Computed values

monoclinic CsAuTe2Se (space group C2/c, #15) was studied in HSE06 (remark: doubtful: it includes the strain energy of another functional's geometry), where its formation energy referenced to the C2/c phases of CsAuSe3 and CsAuTe3 equals 11.99 meV per atom.